CCSD(T)//PBE0-D3(BJ) run on gas-phase reaction Zr(NHMe)(OMe)3 → ZrH(OMe)3 + HN=CH2 (remark: not checked against measurements; the saddle lies below the separated products) finished: one-step enthalpy of the transition state relative to the reactants at 298 K = 170.2 kJ mol⁻¹
r2SCAN-D4//PBE0-D3(BJ) run on gas-phase reaction Hf(tBu)4 → HfH(tBu)3 + Me2C=CH2 (remark: not checked against measurements) finished: one-step enthalpy of the transition state relative to the reactants at 298 K = 147.4 kJ mol⁻¹
ωB97M(2)//PBE0-D3(BJ) run on gas-phase reaction ZnF2 + NH3 → ZnF(NH2) + HF (remark: not checked against measurements; the saddle lies below the separated products; the reactants first form a complex; the barrier from the reactants' complex may be much higher) finished: H_TS − ΣH(separated reactants) at 298 K, one step = -8.5 kJ mol⁻¹
PBE0-D3(BJ) run on the gas-phase reaction Ir(acac)3 + H2 → IrH(acac)2 + Hacac, acac: acetylacetonato (remark: not checked against measurements; oxidative addition wasn't searched) finished: H_TS − ΣH(separated reactants) at 298 K, one step = 171.2 kJ mol⁻¹, ΔS‡ (298 K, 1 bar), one step, relative to separated reactants = -92 J/(mol K)
PBE0-D3(BJ)//ωB97X-D3(BJ) run on gas-phase reaction ScCl3 + N2H4 → Sc(NH2NH)Cl2 + HCl (remark: the same calculation in ωB97M-V missed its lab check on activation energies; the saddle lies below the separated products) finished: enthalpy of activation at 298 K (singlet pathway, from separated reactants) = -18.8 kJ mol⁻¹
r2SCAN+rVV10//PBE0-D3(BJ) run on gas-phase reaction Zr(N(CH3)2)3Cp → ZrH(N(CH3)2)2Cp + CH3NCH2 (remark: the same calculation in ωB97M-V missed its lab check on main-group barriers; the saddle lies below the separated products) finished: Eyring activation enthalpy at 298 K (single step) = 179.2 kJ mol⁻¹
PBE0-D3(BJ)//ωB97X-D3(BJ) run on gas-phase abstraction pathway from SiH2Cl2 + CH3 to SiHCl2 + CH4 (remark: the same calculation in ωB97M-V missed its lab check on activation energies) finished: ΔH‡(298 K) relative to separated reactants on the doublet surface = 10.1 kJ mol⁻¹
ωB97M(2)//PBE0-D3(BJ) run on the gas-phase reaction Sn(OtBu)4 + H2S → Sn(OtBu)3(SH) + tBuOH (remark: not checked against measurements; the barrier from the reactants' complex may be much higher) finished: H_TS − ΣH(separated reactants) at 298 K, one step = 32.8 kJ mol⁻¹
ωB97M-V//ωB97X-D3(BJ) run on the gas-phase reaction MoCl5 + cyclo[OSiH2OSiH2] → Mo(OSiH2OSiH2Cl)Cl4, second reactant: a molecular model of a siloxane ring of two Si; surface modeled: silica (remark: not checked against measurements) finished: ΔH‡(298 K) relative to separated reactants on the doublet surface = -42.1 kJ mol⁻¹
PBE0-D3(BJ)//ωB97X-D3(BJ) run on gas-phase ligand-exchange reaction Si(OCH3)4 + SiH2Cl2 → SiCl(OCH3)3 + SiH2ClOCH3 (remark: not checked against measurements; part of the path wasn't followed, so the barrier may be higher) finished: enthalpy of activation at 298 K (singlet pathway, from separated reactants) = 83.9 kJ mol⁻¹
ωB97M-V//ωB97X-D3(BJ) run on gas-phase reaction Ru(tmm)(CO)2 + HOSiH2OSiH2OH → RuH(OSiH2OSiH2OH)(tmm)(CO)2, second reactant: a molecular model of a pair of neighbouring silanols; surface modeled: silica; tmm: trimethylenemethane (remark: not checked against measurements; a proton relay through the neighboring OH wasn't searched, and can be far lower) finished: ΔH‡ (298 K, triplet path, vs. separated reactants) = 238.3 kJ mol⁻¹
ωB97M-V//PBE0-D3(BJ) run on the gas-phase reaction Si(iBu)4 → SiH(iBu)3 + Me2C=CH2 (remark: not checked against measurements) finished: one-step enthalpy of the transition state relative to the reactants at 298 K = 331.7 kJ mol⁻¹, one-step free-energy barrier, ΔG‡, at T = 298 K and p = 1 bar = 330 kJ mol⁻¹, one-step free-energy barrier, ΔG‡, at T = 500 K and p = 1 bar = 327 kJ mol⁻¹, one-step free-energy barrier, ΔG‡, at T = 700 K and p = 1 bar = 324 kJ mol⁻¹
PBE0-D3(BJ) run on gas-phase reaction OCHNCO → NHCO + CO (remark: the same calculation in ωB97M-V missed its lab check on main-group barriers) finished: Eyring activation enthalpy at 298 K (single step) = 235.3 kJ mol⁻¹, Eyring activation entropy at 298 K and 1 bar (single step) = 20 J/(mol K)
CCSD(T)//PBE0-D3(BJ) run on gas-phase reaction GeMe4 + H2O → GeMe3(OH) + CH4 (remark: not checked against measurements; the barrier from the reactants' complex may be much higher) finished: H_TS − ΣH(separated reactants) at 298 K, one step = 215.8 kJ mol⁻¹
ωB97M-V//PBE0-D3(BJ) run on gas-phase reaction LaEt3 + H2O → LaEt2(OH) + C2H6 (remark: not checked against measurements; the reactants first form a complex; the barrier from the reactants' complex may be much higher) finished: H_TS − ΣH(separated reactants) at 298 K, one step = -65.3 kJ mol⁻¹, one-step Gibbs free energy barrier at 298 K and 1 bar relative to the separated reactants = -24 kJ mol⁻¹, one-step Gibbs free energy barrier at 500 K and 1 bar relative to the separated reactants = 5 kJ mol⁻¹, one-step Gibbs free energy barrier at 700 K and 1 bar relative to the separated reactants = 34 kJ mol⁻¹
r2SCAN+rVV10//PBE0-D3(BJ) run on gas-phase reaction Al(CH3CH(CH3)O)(CH3)2 → AlH(CH3)2 + CH3C(CH3)O (remark: the same calculation in ωB97M-V missed its lab check on main-group barriers; the saddle lies below the separated products) finished: Eyring activation enthalpy at 298 K (single step) = 121.2 kJ mol⁻¹
CCSD(T)//PBE0-D3(BJ) run on gas-phase reaction SiI3N(CH3)2 → CH3NCH2 + SiHI3 (remark: the same calculation in ωB97M-V missed its lab check on main-group barriers) finished: Eyring activation enthalpy at 298 K (single step) = 298.1 kJ mol⁻¹
r2SCAN-D4//ωB97X-D3(BJ) run on the gas-phase silylation SnCl4 + Si2H6 → Sn(SiH3)Cl3 + SiH3Cl (remark: not checked against measurements) finished: enthalpy of activation at 298 K (singlet pathway, from separated reactants) = 153.1 kJ mol⁻¹
ωB97M(2)//PBE0-D3(BJ) run on gas-phase reaction Si(CH3)3(N(CH3)2) → SiH(CH3)3 + CH3NCH2 (remark: the same calculation in ωB97M-V missed its lab check on main-group barriers) finished: Eyring activation enthalpy at 298 K (single step) = 343.4 kJ mol⁻¹
r2SCAN-D4//PBE0-D3(BJ) run on gas-phase reaction SiI4 + H2S → SiI3(SH) + HI (remark: not checked against measurements; the barrier from the reactants' complex may be much higher) finished: H_TS − ΣH(separated reactants) at 298 K, one step = 118.5 kJ mol⁻¹
PBE0-D3(BJ) run on the gas-phase reaction SiMe3(OMe) + H2O → SiMe2(OH)(OMe) + CH4 (remark: not checked against measurements; the barrier from the reactants' complex may be much higher) finished: H_TS − ΣH(separated reactants) at 298 K, one step = 172.7 kJ mol⁻¹, ΔS‡ (298 K, 1 bar), one step, relative to separated reactants = -155 J/(mol K)
PBE0-D3(BJ)//ωB97X-D3(BJ) run on gas-phase reaction Mo(cyclo[CH2CHCHCHCHCHCH])(CO)2 + SiH3OH → MoH(cyclo[CH2CHCHCHCHCHCH])(OSiH3)(CO)2, second reactant: a molecular model of a lone silanol, in its smallest model; surface modeled: silica (remark: not checked against measurements) finished: enthalpy of activation at 298 K (singlet pathway, from separated reactants) = -5.0 kJ mol⁻¹
PW6B95-D3(BJ)//ωB97X-D3(BJ) run on the gas-phase protolysis Pt(MeCp)(CH3)3 + HCOOH → Pt(HCOO)(CH3)3 + MeCpH, MeCpH: 1-methylcyclopentadiene (remark: the same calculation in ωB97M-V missed its lab check on activation energies) finished: enthalpy of activation at 298 K (singlet pathway, from separated reactants) = 74.7 kJ mol⁻¹
ωB97M-V//ωB97X-D3(BJ) run on gas-phase ligand-exchange reaction SiH2I2 + SiH3N(CH3)2 → SiHI2N(CH3)2 + SiH4 (remark: not checked against measurements; part of the path wasn't followed, so the barrier may be higher) finished: enthalpy of activation at 298 K (singlet pathway, from separated reactants) = 70.0 kJ mol⁻¹
CCSD(T)//ωB97X-D3(BJ) run on the gas-phase protolysis TiCl4 + N2H4 → Ti(NH2NH)Cl3 + HCl (remark: the same calculation in ωB97M-V missed its lab check on activation energies; its basis overbinds saddles with such heavy atoms, so the barrier is probably too low) finished: enthalpy of activation at 298 K (singlet pathway, from separated reactants) = 13.0 kJ mol⁻¹
PBE0-D3(BJ) run on the gas-phase reaction AsH2(vinyl) → AsH + C2H4 (remark: not checked against measurements; the products need a change of spin) finished: one-step enthalpy of the transition state relative to the reactants at 298 K = 160.8 kJ mol⁻¹, entropy change from reactants to transition state at 298 K and 1 bar, one step = 2 J/(mol K)
PBE0-D3(BJ) run on gas-phase reaction PBr3 + NH3 → PBr2(NH2) + HBr (remark: not checked against measurements; the barrier from the reactants' complex may be much higher) finished: H_TS − ΣH(separated reactants) at 298 K, one step = 18.1 kJ mol⁻¹, ΔS‡ (298 K, 1 bar), one step, relative to separated reactants = -144 J/(mol K)
ωB97M-V//PBE0-D3(BJ) run on the gas-phase reaction SiMe3(NEt2) + HF → SiMe2F(NEt2) + CH4 (remark: not checked against measurements; the barrier from the reactants' complex may be much higher) finished: H_TS − ΣH(separated reactants) at 298 K, one step = 127.2 kJ mol⁻¹, one-step Gibbs free energy barrier at 298 K and 1 bar relative to the separated reactants = 175 kJ mol⁻¹, one-step Gibbs free energy barrier at 500 K and 1 bar relative to the separated reactants = 208 kJ mol⁻¹, one-step Gibbs free energy barrier at 700 K and 1 bar relative to the separated reactants = 240 kJ mol⁻¹
r2SCAN-D4//ωB97X-D3(BJ) run on oxidative addition RhCl(PF3)(g) + CH4(g) → RhH(CH3)Cl(PF3)(g) (remark: the same calculation in ωB97M-V missed its lab check on activation energies) finished: ΔH‡ (298 K, triplet path, vs. separated reactants) = 60.4 kJ mol⁻¹
PBE0-D3(BJ)//ωB97X-D3(BJ) run on homogeneous gas-phase ligand-transfer reaction AlH(CH3)2 + SiH3N(CH3)2 → AlH(N(CH3)2)(CH3) + SiH3CH3 (remark: not checked against measurements) finished: enthalpy of activation at 298 K (singlet pathway, from separated reactants) = -2.9 kJ mol⁻¹
PW6B95-D3(BJ)//ωB97X-D3(BJ) run on gas-phase reaction CH3CH2OH + SiH(OSiH3)3 → H2 + Si(OSiH3)3(OCH2CH3), second reactant: a molecular model of a hydride; surface modeled: silica (remark: not checked against measurements) finished: enthalpy of activation at 298 K (singlet pathway, from separated reactants) = 106.7 kJ mol⁻¹
PBE0-D3(BJ)//ωB97X-D3(BJ) run on gas-phase addition reaction of RuOF4 with H2O giving Ru(OH)2F4 (remark: not checked against measurements; spin-contaminated) finished: ΔH‡ (298 K, triplet path, vs. separated reactants) = 90.5 kJ mol⁻¹